With r2SCAN, we obtain for Mg3CuGa3 (C2/m) a hyperbolic bandwidth of 0.00 eV and an average interband dielectric loss factor ε″ over the 800–2500 nm band of 40.
Measurements on LaAs (Fm-3m) find a bulk modulus of 92 GPa. With r2SCAN+rVV10, we obtain for rock-salt LaAs a bulk modulus B_0 of 72 GPa.
Calculations on Mg3ZrPt4 (Pmma, no. 51) with r2SCAN yield a mean Mg Bader volume of 5.3 Å3, a mean Zr Bader volume of 12.5 Å3 and a mean Pt Bader volume of 25.7 Å3.
Calculations on LaYCl6 (R-3, no. 148) with r2SCAN+rVV10 yield a closest Y–Cl contact distance of 2.64 Å and a closest La–Cl contact distance of 2.80 Å.
Calculations on LaY3S6 (P21/m, no. 11) with r2SCAN shifted to the HSE06 gap yield an index of refraction at 589 nm along a principal axis tilted 3° from a of 2.61, a b-axis refractive index at 589 nm of 2.64 and a refractive index n for 589 nm light polarised almost normal to the a–b plane of 2.64.
With r2SCAN+U+rVV10, we obtain for Cr3SBr4Cl3 (P3m1, no. 156) a S quadrupolar coupling magnitude of 6.56 MHz, a highest ν_NQR(S) of 3.28 MHz, a main component V_zz of the EFG tensor at Cl of -13.8 ×10²¹ V/m², an EFG asymmetry (Cl) of 0.50, a Cl quadrupolar coupling magnitude of 27.3 MHz and a highest ν_NQR(Cl) of 14.2 MHz.
With r2SCAN, we obtain for LiAcZr2N4 (Cmcm, no. 63) a V/N of 13.0 A^3/atom.
With r2SCAN, we obtain for Hf2Co2In (Immm, no. 71) a per-atom electron population of the occupied Hf(5d) states of 3.1, a hafnium 5d band centre (filled states only, Fermi level at zero) of -2.44 eV, a per-atom electron population of the occupied Co(3d) states of 7.8, a cobalt 3d band centre (filled states only, Fermi level at zero) of -2.30 eV, a per-atom electron population of the occupied In(5s) states of 1.1 and an indium 5s band centre (filled states only, Fermi level at zero) of -6.86 eV.
With r2SCAN, we obtain for Y6PtZn5 (Cmmm, no. 65) a second-order elastic constant C44 of 44.1 GPa, a second-order elastic constant C55 of 46.4 GPa and a second-order elastic constant C66 of 26.2 GPa.
Calculations on FeSO4·4H2O (P21/c, no. 14) with r2SCAN+U+rVV10 yield a per-atom electron population of the occupied O(2p) states of 5.0 and a centroid of the occupied O 2p PDOS (E_VBM = 0) of -5.23 eV.
Experiment gives Ga (Cmce) a shear modulus of 37.5 GPa (pseudotetragonal, 273 K), a Young's modulus of 92.6 GPa (pseudotetragonal, 273 K), a Poisson's ratio of 0.235, a density of 5.907 g/cm³ (at STP) and a bulk modulus of 56.9 GPa (300 K). Calculations on Ga (Cmce) with r2SCAN yield an elastic shear modulus of 41.9 GPa, an elastic modulus of 103 GPa, a ν of 0.23, a crystal density of 6.03 g cm⁻³, a bulk modulus −V(∂P/∂V) of 63.7 GPa and an elastic anisotropy index Aᵁ of 0.30.
With r2SCAN+U, we obtain for SrFeP2O7 (P21/c, no. 14) a total magnetic moment per atom of 0.00 μB per atom.
With r2SCAN, we obtain for Ca5Bi3O12 (P-62m, no. 189) (remark: metallic, and in good metals electrons carry most of the heat) a bulk/shear modulus ratio of 1.83, a longitudinal elastic wave velocity (v_l) of 5.48 km s⁻¹, a speed of sound (transverse waves) of 3.08 km s⁻¹, a mean acoustic wave velocity of 3.43 km s⁻¹, a T_Debye of 425 K and a minimum phonon thermal conductivity of 1.1 W/m-K.
With r2SCAN, we obtain for Ba2Co4Si5 (Cmcm, no. 63) a mean Ba Bader volume of 22.4 Å3, a mean Co Bader volume of 14.0 Å3 and a mean Si Bader volume of 16.4 Å3.
With r2SCAN, we obtain for BeGa2S4 (I-42m, no. 121) a ΔE_f of -0.95 eV/atom.
With r2SCAN, we obtain for Rb5CdF8 (I-4, no. 82) a ΔE_f of -2.57 eV/atom.
With r2SCAN, we obtain for Sr2Mg4Sn3Bi (P-4m2, no. 115) a V/N of 28.8 A^3/atom.
Calculations on InGa2Al2 (C2/m, no. 12) with r2SCAN yield a ΔE_f of 0.07 eV/atom.
With r2SCAN, we obtain for Sr3Cu2Ag4 (C2/m, no. 12) an unscreened free-electron (Drude) plasma energy of 4.96 eV, an unscreened plasma energy (minimum over polarisation directions) of 4.02 eV, a lowest plasmon frequency of 7.22 eV, a −ε′/ε″ (633 nm) of 0.54, a total solar absorptance of an opaque surface of 37 % and a T_lum (film thickness 10 nm) of 38 %.
With r2SCAN, we obtain for Ba2Pt5Ag5 (Pmmm) a ρλ figure of merit along the worst transport axis of 22.7 ×10⁻¹⁶ Ω m².
Calculations on CeThPt6 (P4/mmm) with r2SCAN yield a total magnetic moment per atom of 0.00 μB per atom.
With r2SCAN, we obtain for Ba3SrO4 (Pm-3m, no. 221) an average partial charge on barium by Bader partitioning of 1.47 e, an average partial charge on strontium by Bader partitioning of 1.56 e and an average partial charge on oxygen by Bader partitioning of -1.49 e.
Calculations on Mg14NiMnO16 (P4/mmm, no. 123) with r2SCAN+U yield an energy offset ΔE to the next same-spin valence band of 0.14 eV.
Calculations on BaAgBe2Cl8 (R-3, no. 148) with r2SCAN yield a ΔE_f of -1.65 eV/atom.
With r2SCAN, we obtain for La2MnAgC (P4/mmm) a PDOS(E_F) of lanthanum 5d orbitals per eV per atom of La of 0.92, a PDOS(E_F) of lanthanum 4f orbitals per eV per atom of La of 0.084, a PDOS(E_F) of manganese 3d orbitals per eV per atom of Mn of 0.52, a PDOS(E_F) of silver 4d orbitals per eV per atom of Ag of 0.075 and a PDOS(E_F) of carbon 2p orbitals per eV per atom of C of 0.080.
Calculations on RbKNaCl3 (P21/m) with r2SCAN+rVV10 yield an electron effective mass along the b axis of 0.44 mₑ, a m_e* (17° from [001]) of 0.45 mₑ and a conduction-band effective mass 17° off the bc-plane normal of 0.46 mₑ.
Calculations on Li2SrPH (Cmcm, no. 63) with HSE06 yield a calculated energy band gap of 2.13 eV.
Calculations on SrNi6Al12 (R-3m) with r2SCAN yield a closest Ni–Al contact distance of 2.35 Å and a closest Sr–Al contact distance of 3.28 Å.
With r2SCAN, we obtain for TlIr(SO4)2 (P-3) an electron DOS effective mass of 17 mₑ, an effective conduction band density of states (300 K) of 1.7e+21 cm^-3, a splitting between the lowest and second-lowest conduction bands of 0.00 eV, a hole mass of 30 mₑ, a valence-band density-of-states effective mass of 29 mₑ and a 300 K effective density of valence-band states N_V of 3.9e+21 cm^-3.
Calculations on ScHfAu2 (P4/mmm, no. 123) with r2SCAN yield an ε_2^inter(0.5 eV) of 67, an ε_2^inter(0.75 eV) of 40, an ε_2^inter(1 eV) of 17, an ε_2^inter(1.25 eV) of 11, an ε_2^inter(1.5 eV) of 9.9 and an ε_2^inter(2 eV) of 8.2.
With r2SCAN, we obtain for Ti6MoRh5 (Cmmm) a volume-specific absorption cross-section σ_abs/V of a small sphere in H₂O (400–700 nm) of 10 μm²/μm³ and a volume-specific absorption cross-section σ_abs/V of a small sphere in H₂O (700–1350 nm) of 4.9 μm²/μm³.
Calculations on SrNiO3 (Pm-3m) with HSE06 yield a calculated single-spin-channel band gap of 2.81 eV.